Simulation summary

[HSE06 + spin-orbit coupling] Ag4Hg3Sn2Se9 (space group P1), holes: (S²σ/τ)_max at T = 300 K = 5.4 ×10¹⁰ W/(m K² s), (S²σ/τ)_max at T = 600 K = 16 ×10¹⁰ W/(m K² s), (S²σ/τ)_max at T = 900 K = 23 ×10¹⁰ W/(m K² s)
[HSE06 + spin-orbit coupling] SnGe2F6 (space group C2/c), conduction-band electrons: (S²σ/τ)_max at T = 300 K = 8.4 ×10¹⁰ W/(m K² s), (S²σ/τ)_max at T = 600 K = 21 ×10¹⁰ W/(m K² s), (S²σ/τ)_max at T = 900 K = 31 ×10¹⁰ W/(m K² s)